Simulation summary

| crystal | system | theory | remark | length of the Si–H bond [angstrom] | bond distance R(Si–Si) [angstrom] | substrate–adsorbate bond distance d(Si–F) [angstrom] |
|---|---|---|---|---|---|---|
| Si(100)-(2×1), with one OH and one H on each dimer, and every OH on the same side of the row | surface Si atom (bonded to H and 2 Si, and to F of the adsorbate; 1.5 Å below the adsorbate-free surface's top heavy atom) beside reacted F2 (split into 2 × F (on Si)), coverage 0.85 per nm² | r2SCAN+rVV10 | other products may be lower | 1.49 | 2.35 | 1.60 |